DFT results

Crystal  System  Theory  Remark  Quadrupole coupling C_Q of ⁷¹Ga [MHz]
amorphous InGaZnO4 of low density (4.75 g/cm³)  Ga atom (bonded to 4 O; 3.76 Å from the defect) at an O vacancy (charge +2; the missing O was bonded to 2 In and 1 Ga; nearest metals Ga at 2.0 Å, In at 2.4 Å, Zn at 2.8 Å, Ga at 2.8 Å and In at 2.8 Å)  HSE06 on r²SCAN geometries  such values missed their lab check; a learned potential made the glass; includes a lasting rearrangement of the glass  20.5